Simulation summary

hexagonal AlAg in P$\bar{6}$m2, +1% biaxial strain in the (0001) plane by EAM (force field) (remark: doubtful: it relaxed to a cell whose proportions differ from the given one's by over 8%) => strain energy per atom 2.047 meV/atom, average of the two in-plane principal stresses (tension taken as positive) 1.876 GPa
rhombohedral BiFeO3 in R3c, +3% uniaxial strain along [0001] by MACE-MPA-0 (machine-learned potential) (remark: not the ground state) => strain energy per atom 4.425 meV/atom, uniaxial stress (+ tensile, − compressive) 3.628 GPa
trigonal YLaO$_{3}$ in P$\bar{3}$m1, +1.2% biaxial strain in the (0001) plane by MACE-MPA-0 (machine-learned potential) => strain energy per atom 3.018 meV/atom, average of the two in-plane principal stresses (tension taken as positive) 2.612 GPa
tetragonal CuLi$_{3}$O$_{3}$ in P4$_{2}$/mnm, +3% biaxial strain in the (001) plane by GGA-PBE => strain energy per atom 6.820 meV/atom, average of the two in-plane principal stresses (tension taken as positive) 3.999 GPa
hexagonal IrMn$_{3}$ in P6$_{3}$/mmc, +3.6% shear strain between [1-100] and [0001] by MACE-MPA-0 (machine-learned potential) => strain energy per atom 3.891 meV/atom, σ$_{shear}$ 2.908 GPa
hcp Ru in P63/mmc, +2% biaxial strain in the (0001) plane by EAM (force field) => strain energy per atom 8.876 meV/atom, average of the two in-plane principal stresses (tension taken as positive) 6.110 GPa
monoclinic Ti$_{3}$SiSe$_{8}$ in C2/m, -2.4% biaxial strain in the (100) plane, other dimensions held by PET-OMat-S (machine-learned potential) => strain energy per atom 12.48 meV/atom, average of the two in-plane principal stresses (tension taken as positive) -3.976 GPa
Ge2MoCrTe6, sheet, -2% biaxial strain in its plane by PET-OMat-S (machine-learned potential) => strain energy per atom 6.440 meV/atom, average in-plane stress (tensile positive) -1.259 N/m
orthorhombic Re$_{3}$B in Cmcm, -2.4% uniaxial strain along [100] by PET-OMat-S (machine-learned potential) => strain energy per atom 8.067 meV/atom, uniaxial stress (+ tensile, − compressive) -8.784 GPa
rhombohedral Ti$_{3}$Cu$_{2}$TeP$_{6}$O$_{24}$ in R3, +1.5% biaxial strain in the (0001) plane by GGA-PBEsol => strain energy per atom 3.466 meV/atom, average of the two in-plane principal stresses (tension taken as positive) 2.929 GPa
CdI2-type MgBr$_{2}$, +1% biaxial strain in the (0001) plane by PBE+D3 => strain energy per atom 1.236 meV/atom, average of the two in-plane principal stresses (tension taken as positive) 0.732 GPa
hexagonal Nb$_{2}$TaHfC$_{4}$ in P$\bar{6}$m2, -1.5% uniaxial strain along [0001] by SevenNet-0 (machine-learned potential) => strain energy per atom 5.553 meV/atom, uniaxial stress (+ tensile, − compressive) -8.936 GPa